Computed values

## amorphous InGaZnO₄ cooled from the melt at 270 K/ps, O atom (bonded to 1 In and 2 Ga; 3.91 Å from the defect) at an O vacancy holding one H (charge +1; as H on metal; the missing O was bonded to 2 In and 1 Ga; nearest metals Ga at 1.9 Å, In at 2.1 Å, In at 2.5 Å, Ga at 3.5 Å and In at 3.5 Å)
HSE06 on r2SCAN geometries results
remark: such values missed their lab check; a learned potential made the glass
¹⁷O C_Q: 4.41 MHz